Simulation summary

orthorhombic CdHgOSe (Pca2_1) / r²SCAN / elastic stiffness C11: 74.9 GPa / elastic stiffness C12: 44.9 GPa / elastic stiffness C13: 50.6 GPa / elastic stiffness C22: 80.9 GPa / elastic stiffness C23: 49.7 GPa / elastic stiffness C33: 110 GPa